{"compound": "BiOF", "space_group": "R-3m", "method": "rVV10", "electron band mass [m_e]": 0.51}
{"compound": "Ir1 Ru2 Ti3", "space_group": "#139", "system": "under biaxial strain of +1.2% in the (001) plane", "method": "r²SCAN", "lattice constant a [Å]": 4.403, "lattice parameter c [Å]": 18.28, "calculated density [g/cm^3]": 10.08, "average distance from each atom to its closest neighbor [Å]": 2.670, "distance from titanium to the closest atom in its first coordination shell [Å]": 2.665, "longest Ti–neighbour distance in the first coordination sphere [Å]": 3.114}
{"compound": "Ru2 Se6 Sr1", "space_group": "#162", "method": "PBEsol", "lowest Γ-point phonon frequency excluding acoustic modes (imaginary reported as negative) [cm⁻¹]": -63.14, "reflectivity at 589 nm [%]": 45.53, "n at 589 nm": 3.450, "imaginary refractive index (589 nm)": 2.352, "n at 193 nm": 1.840, "imaginary refractive index (193 nm)": 1.563}
{"compound": "H6 N4 Ni1 O4", "space_group": "#12", "system": "external pressure of 6 GPa", "method": "PBEsol+DMFT", "highest long-lived on-site d-electron moment in the paramagnetic (PM) phase [Bohr magnetons]": 0.012, "largest unscreened (instantaneous) d-shell local moment [Bohr magnetons]": 0.907}
{"compound": "Cu1 F6 V1", "space_group": "#148", "method": "HSE06", "formation enthalpy [eV/atom]": -2.4}
{"compound": "AlGeTaO6", "space_group": "P42nm", "method": "LDA", "calculated bandgap [eV]": 1.9}
{"compound": "I6 Li2 Te1", "space_group": "#148", "method": "LDA (VWN)", "calculated smallest valence-to-conduction band gap at the same k-point [eV]": 2.081}
{"compound": "B3 Ga1 N3 P1", "space_group": "#38", "method": "PBEsol", "remark": "doubtful", "reflectivity at 589 nm [%]": 23.62, "n at 589 nm": 2.426, "imaginary refractive index (589 nm)": 0.984}
{"compound": "AgCuGa2Te3Se", "space_group": "Pc", "method": "r²SCAN", "configurational energy relative to the ordered P1 structure containing 67% unlike pairs [meV per atom]": 30.03}
{"compound": "ordered Cs0.5Rb0.5CaSb", "space_group": "#99", "method": "r²SCAN+D3(BJ)", "remark": "doubtful", "electron band mass [m_e]": 0.65}
{"compound": "As4 Ca1 Ir4 La1", "space_group": "#123", "method": "r²SCAN", "cell volume per atom [A^3/atom]": 19}
{"compound": "Cu1 Pd1 Sn4", "space_group": "#123", "method": "PBEsol", "B0 [GPa]": 84}
{"compound": "O7 Ti2 V2", "space_group": "#227", "method": "HSE06", "formation enthalpy [eV/atom]": -2.8}
{"compound": "Cd1 Mn1 S1 Se1", "space_group": "#25", "system": "lattice fixed to that of CdZnSSe", "method": "r²SCAN", "largest single-site spin moment (m_max) [Bohr magnetons]": 4.299}
{"compound": "Sb2 Se6 Sn3", "space_group": "#162", "system": "+0.75% shear deformation between [11-20] and [0001]", "method": "HSE06", "calculated bandgap [eV]": 0.0}
{"compound": "Ca4Mg2As2BiSb", "space_group": "Cm", "system": "+1% uniaxial strain along [001]", "method": "LDA", "remark": "doubtful", "electron band mass [m_e]": 0.14}
{"compound": "Al1 Fe1 Ru1 Zr1", "space_group": "#216", "method": "MACE-MPA-0 (machine-learned potential)", "cell volume per atom [A^3/atom]": 15}
{"compound": "Cu2 S1 Se3 Si1 Zn1", "space_group": "#9", "method": "AM05", "calculated bandgap [eV]": 0.7}
{"compound": "Cr1 Pt5", "space_group": "#123", "method": "MACE-MPA-0 (machine-learned potential)", "B0 [GPa]": 233}
{"compound": "Al4 Co5 Cu1", "space_group": "#123", "system": "external pressure of 5 GPa", "method": "EAM (force field)", "cell volume per atom [A^3/atom]": 12}
{"compound": "Cd2 Sn2 Sr3", "space_group": "#71", "method": "PET-MAD-S 1.6 (machine-learned potential)", "cell volume per atom [A^3/atom]": 33}
{"compound": "ordered Cs1.5Na1.5Sb", "space_group": "#156", "system": "lattice fixed to that of Cs3Na3Bi2", "method": "PBE0", "calculated bandgap [eV]": 1.2}
{"compound": "chalcopyrite CdSnP2", "space_group": "I-42d", "method": "HSE06", "calculated smallest valence-to-conduction band gap at the same k-point [eV]": 1.209, "experimental value": "band gap 1.17 eV (chalcopyrite)"}
{"compound": "Bi1 In1 Zr6", "space_group": "#200", "method": "r²SCAN+rVV10", "remark": "doubtful: it includes the strain energy of another functional's geometry", "formation enthalpy [eV/atom]": -0.3}